At the HSE06 level, Cs2PbGe2Te4 (C2/m) shows a mean distance from Ge to its 5 nearest neighbours of 2.929 Å. At the r2SCAN level, Ba2Ag4Sn3Ge (Amm2) shows a mean distance from Ge to its 5 nearest neighbours of 2.672 Å.